compound	space group	theory	remark	CBM effective mass [m_0]
LiNiO6I	P312	GGA-PBE	-	2.69
ordered AgAl0.75In0.25Te2	C2	r²SCAN	-	0.13
HfSi2O6	C2	MS2	-	0.53
ordered ScAl0.5Ga0.5O3	R3	GGA-PBEsol	-	0.69
Au3AsS3	R3c	r²SCAN	doubtful	0.32
ordered Cd0.25Mg0.5Zn0.25Se	P-42m	GGA-PBE	-	0.14
K3AgSe2O8	P-3m1	GGA-PBE	-	0.50
ordered Cd0.5Mg0.25Zn0.25Se	Pm	GGA-PBEsol	-	0.10
MgSn2Br6	P-31m	GGA-PBEsol	-	0.33
ordered GeSe0.75S0.25	Pm	rev-vdW-DF2	-	0.24
Na3AgLi4S4	P-43m	GGA-PBE	-	0.29
BaCaW2O8	I-4	LDA	doubtful	1.93